amorphous SiO2 with 4.1 OH per nm², band of the wag of CH2 bonded to C and N (mixed with the umbrella of CH3 bonded to C; 2 modes per cell) at the reacting site before the step O-H* + O-Hf(NEtMe)3* → (O)2Hf(NEtMe)2* + HNEtMe (earlier: Hf(NEtMe)4 binds at O-H and loses NEtMe as HNEtMe), 1.5 nm² cell; r2SCAN+rVV10 (remark: not checked against measurements; one small patch, and a learned potential made the glass); per-cell infrared absorption intensity for light polarized normal to the surface 10 km/mol
pristine Si(001)(2×1), band of the rock of SiH2 bonded to two Ge (one mode per cell) at the reacting site after the step SiH2(g) → SiH2* (at the two atoms of one dimer (bare Ge and bare Ge)), 2.4 nm² surface cell; r2SCAN+rVV10 (remark: not checked against measurements; this method's intensities are noisy on Si and Ge, and weak ones by twofold or more; the product may have lower forms); per-cell infrared absorption intensity for light polarized normal to the surface 0.1 km/mol